Computed values

| crystal | symmetry | case | method | remark | result | experiment |
|---|---|---|---|---|---|---|
| orthorhombic WP2 | - | Bi substituting for W, sublattice concentration 1/12 | r²SCAN+SOC | - | electronic density of states near the Fermi level (within about 0.4 eV) 0.232 states/eV per atom | - |
| BiAg2SrF8 | P-1 | - | HISS | doubtful: the average over energy may be far from the value at the Fermi level itself, and can even change the other way | electronic density of states near the Fermi level (within about 0.4 eV) 0.404 states/eV per atom | - |
| Ni9MnHf2 | P4/mmm | neutral missing Ni atom (site 4 of 4), 48 atoms/cell | DFT-PBEsol | - | electronic density of states near the Fermi level (within about 0.4 eV) 0.738 states/eV per atom; electron spin polarization in an energy window around E_F 19.39 %; total magnetic moment per cell 16.9 μ_B; largest local magnetic moment (spin contribution) 3.393 μ_B | - |
| Ba2IrO6 | P63mc | - | OFR2 | - | electronic density of states near the Fermi level (within about 0.4 eV) 0.618 states/eV per atom | - |
| Mo2Ti4Ge5 | C2/c | As substituting for Ge (next to 2 Ge, 4 Mo and 5 Ti), sublattice concentration 1/20 | DFT-PBEsol | - | electronic density of states near the Fermi level (within about 0.4 eV) 0.637 states/eV per atom | - |
| Zn3Pt2Ge2 | P63/mmc | In substituting for Zn (9-fold site), sublattice concentration 1/18 | DFT-PBEsol | - | electronic density of states near the Fermi level (within about 0.4 eV) 0.286 states/eV per atom | - |
| Cu9PdRh2 | P4/mmm | Au substituting for Cu (site 3 of 4), sublattice concentration 1/36 | DFT-PBEsol | - | electronic density of states near the Fermi level (within about 0.4 eV) 0.735 states/eV per atom | - |
| Rh5Sn | Cmmm | neutral Rh vacancy (site 3 of 3), 36-atom cell | DFT (LDA) | - | electronic density of states near the Fermi level (within about 0.4 eV) 1.239 states/eV per atom | - |
| AlCo2Si2 | P-3m1 | Pt substituting for Co, sublattice concentration 1/12 | AM05 | - | electronic density of states near the Fermi level (within about 0.4 eV) 0.289 states/eV per atom | - |
| InZn3Y4 | R-3m | Hg substituting for In, sublattice concentration 1/4 | BEEF-vdW | - | electronic density of states near the Fermi level (within about 0.4 eV) 0.851 states/eV per atom | - |
| FeGe2 | I4/mcm | Re substituting for Ge, 1 in 16 | DFT-r2SCAN | - | electronic density of states near the Fermi level (within about 0.4 eV) 0.430 states/eV per atom; electron spin polarization in an energy window around E_F -1.76 %; total magnetic moment per cell 14.62 μ_B; largest local magnetic moment (spin contribution) 2.044 μ_B | - |
| Mn3GaVSe8 | R3m | neutral Ga-on-Mn antisite, 26-atom cell | DFT-r2SCAN | - | electronic density of states near the Fermi level (within about 0.4 eV) 0.349 states/eV per atom; electron spin polarization in an energy window around E_F 95.09 %; total magnetic moment per cell 21.98 μ_B; largest local magnetic moment (spin contribution) 3.846 μ_B | - |
| ReW3S7Se | P3m1 | Te substituting for S (site 7 of 7), sublattice concentration 1/21 | HSE06+D3(BJ) | - | electronic density of states near the Fermi level (within about 0.4 eV) 0.144 states/eV per atom | - |
| SnGe3 | I-42d | In substituting for Sn, sublattice concentration 1/8 | DFT-HSE06 | - | electronic density of states near the Fermi level (within about 0.4 eV) 0.123 states/eV per atom | - |
| Co2MnGe | P4/mmm | Si substituting for Ge, 25% Si doping | DFT-PBEsol | - | electronic density of states near the Fermi level (within about 0.4 eV) 0.451 states/eV per atom; electron spin polarization in an energy window around E_F 49.41 %; total magnetic moment per cell 20 μ_B; largest local magnetic moment (spin contribution) 2.952 μ_B | - |
| β-SrSi2 | - | Zr substituting for Sr, sublattice concentration 1/10 | HISS | - | electronic density of states near the Fermi level (within about 0.4 eV) 0.230 states/eV per atom | - |
| Cu2Zr2GeSiP2 | P-4m2 | W substituting for Zr, sublattice concentration 1/8 | optB88-vdW | - | electronic density of states near the Fermi level (within about 0.4 eV) 0.289 states/eV per atom | - |
| In2RuHf6 | P-62m | Ga substituting for In, sublattice concentration 1/6 | DFT-r2SCAN | - | electronic density of states near the Fermi level (within about 0.4 eV) 0.942 states/eV per atom | - |
| PtMoHf2 | Fm-3m | Ag substituting for Pt, sublattice concentration 1/8 | vdW-DF3-opt1 | - | electronic density of states near the Fermi level (within about 0.4 eV) 0.470 states/eV per atom | - |
| Sn2GeSi | Cm | neutral missing Si atom (site 3 of 3), 24 atoms/cell | DFT-PBEsol | - | electronic density of states near the Fermi level (within about 0.4 eV) 0.240 states/eV per atom | - |
| Al2Ni4ZrSc | P-6m2 | - | vdW-DF-C09 | - | electronic density of states near the Fermi level (within about 0.4 eV) 0.660 states/eV per atom | - |
| Zn6Pt5 | Immm | neutral O at an interstitial site, 33 atoms/cell | optB88-vdW | - | electronic density of states near the Fermi level (within about 0.4 eV) 0.249 states/eV per atom | - |
| Ni9GeSb2 | P4/mmm | Pt substituting for Ni (site 4 of 4), 11.1% Pt doping | DFT-r2SCAN | - | electronic density of states near the Fermi level (within about 0.4 eV) 0.677 states/eV per atom | - |
| Co7Hf4Ge6 | Im-3m | Ti substituting for Hf, sublattice concentration 1/8 | r²SCAN+SOC | - | electronic density of states near the Fermi level (within about 0.4 eV) 0.519 states/eV per atom | - |
| Ca3Rh8In | R3m | - | optB88-vdW | - | electronic density of states near the Fermi level (within about 0.4 eV) 1.037 states/eV per atom | - |
| Pt2YMg4 | P42/mnm | In substituting for Mg, sublattice concentration 1/32 | HLE17 | - | electronic density of states near the Fermi level (within about 0.4 eV) 0.537 states/eV per atom | - |
| Ga2MoTi2 | P4/mbm | Ge substituting for Ga, sublattice concentration 1/12 | r²SCAN+rVV10 | - | electronic density of states near the Fermi level (within about 0.4 eV) 0.586 states/eV per atom | - |
| GdAu2Si2 | P4/nmm | neutral Si vacancy (5-fold site), 30-atom cell | DFT-PBEsol | - | electronic density of states near the Fermi level (within about 0.4 eV) 0.790 states/eV per atom; electron spin polarization in an energy window around E_F -53.50 %; total magnetic moment per cell 41.94 μ_B; largest local magnetic moment (spin contribution) 6.988 μ_B | - |
| In5IrZr | P4/mmm | - | DFT-PBEsol | - | electronic density of states near the Fermi level (within about 0.4 eV) 0.444 states/eV per atom | - |
| GaMn3N | R-3m | - | DFT-r2SCAN | - | electronic density of states near the Fermi level (within about 0.4 eV) 0.586 states/eV per atom; electron spin polarization in an energy window around E_F -30.29 %; largest local magnetic moment (spin contribution) 3.301 μ_B | GaMn3N (cubic, Pm-3m): ordered moment = 2.34 μB (for Mn, 4.2 K) |
| In9La2Ca | P4/mmm | neutral missing La atom, 24 atoms/cell | DFT-HSE06 | - | electronic density of states near the Fermi level (within about 0.4 eV) 0.458 states/eV per atom | - |
| W4TiHf3As8 | Cm | - | DFT-r2SCAN | - | electronic density of states near the Fermi level (within about 0.4 eV) 0.373 states/eV per atom; alloy formation enthalpy from the Pmc21 parent compounds TiWAs2 and HfWAs2 5.207 meV/atom | - |